formula & space group & case & method & surface energy σ [J m-2] \\
\hline
(100)-oriented GdRuSi surface & P4/nmm & 8.3-Å-thick slab & PBEsol & 1.7 \\